Simulation summary

We ran optB88-vdW on Y4CuIr3 (space group Im-3m, no. 229) (remark: doubtful: it includes the strain energy of another functional's geometry) and found that its formation energy referenced to the Pm-3m phases of YIr and YCu is -32.59 meV/atom.